ilmenite CoMnO$_3$ / r2SCAN+U / net magnetization 0.0 μB per atom; vs measured: saturation moment per atom 0.144 μB (ilmenite, extrapolated to 0 K and infinite field)
Y4B (space group Cmcm) / DFT-r2SCAN / ΔE$_f$ -0.2 eV atom⁻¹
KMn$_2$Zn$_2$P$_3$ (space group R-3m) / DFT-r2SCAN / net magnetization 0.0 μB per atom
Ag$_3$GaSiO$_5$ (space group P-4) / DFT-r2SCAN / density 6.21 g/cm^3 / energy above the convex hull of competing phases 63 meV atom⁻¹ / crystal binding energy relative to isolated atoms 4.49 eV atom⁻¹
Y$_8$Si (space group Cmcm) / DFT-r2SCAN / net magnetization 0.0 μB per atom
Ti$_4$MoNi$_3$(401) surface (space group Cmcm) / DFT-PBEsol / electron work function 4.2 eV
Cu2Zn (space group Fm-3m), along: 1 0 0 / DFT-r2SCAN / ideal strength in ⟨100⟩ tension 17.4 GPa / critical strain at the ideal tensile strength 24 %
LuCuO$_3$ (space group C2/m) / r2SCAN+U / shear modulus of elasticity 63 GPa / tensile modulus 167 GPa
TcNi$_2$B$_2$ (space group Imm2) / DFT-r2SCAN / B$_0$ 288 GPa
Y5Ni2 (space group C2/c) / DFT-r2SCAN / shear modulus of elasticity 18 GPa / tensile modulus 48 GPa
Nb$_{12}$Mn$_3$Sn(111) surface (space group Fm-3) / DFT-r2SCAN / surface energy γ 2.2 J m-2
Ca$_2$LuY$_2$Co$_5$C$_5$ (space group Pmmm) / DFT-r2SCAN / ΔE$_f$ -0.2 eV atom⁻¹
FePdSbO$_5$ (space group Imma) / r2SCAN+U+rVV10 / volume 13 Å^3/atom
Ti$_3$Mn$_3$Ge$_2$Si(10-10) surface (space group P-62m) / DFT-r2SCAN / surface energy γ 2.2 J m-2
Hf$_5$B$_2$ (space group I4/mmm) / DFT-r2SCAN / calculated E$_g$ 0.0 eV
epsilon-Fe2N (space group P-31m) / DFT-r2SCAN / ΔE$_f$ 0.0 eV atom⁻¹; vs measured: Fe2N (phase not stated): formation enthalpy -3.762 kJ/mol (298 K)
CsCr$_2$OsO$_6$ (space group P6$_3$22) / r2SCAN+U (remark: the magnetic order is undecided) / net magnetization 0.0 μB per atom
BaSr$_5$TiRu$_3$SbO$_{18}$ (space group R3) / DFT-r2SCAN / spin-spiral rotation angle per unit length 158 ° per nm / pitch length of the magnetic spiral 23 Å
Ru6Si (space group R-3m) / DFT-r2SCAN / volume 13 Å^3/atom
Si$_3$B$_{22}$C$_4$ (space group Cm) / DFT-HSE06 / calculated E$_g$ 3.0 eV
Co$_3$TiS$_5$ (space group P-3m1) / r2SCAN+rVV10 / density 4.65 g/cm^3 / energy above the convex hull of competing phases 26 meV atom⁻¹ / crystal binding energy relative to isolated atoms 4.75 eV atom⁻¹ / DOS(E$_F$) 0.24 per eV per atom
Zr2SnO6 (space group P-1) / r2SCAN+rVV10 / density 6.20 g/cm^3 / energy above the convex hull of competing phases 52 meV atom⁻¹ / crystal binding energy relative to isolated atoms 6.75 eV atom⁻¹
BaMnCrO$_6$ (space group P-3m1) / r2SCAN+U / volume 15 Å^3/atom
Al$_2$BN$_3$ (space group P2$_1$) / DFT-r2SCAN / calculated E$_g$ 2.4 eV